formula & symmetry & case & functional & EA [eV] \\
\hline
MgCdTe2 & Pmn21, no. 31 & (100) surface, outermost layer MgCdTe2, subsurface MgCdTe2, from the bulk band edges & HSE06 hybrid DFT & 3.6 \\
Ca4GeSe5 & I4, no. 79 & (100) surface, outermost layer GeSe, subsurface CaSe, from the bulk band edges & HSE06 hybrid DFT & 2.6 \\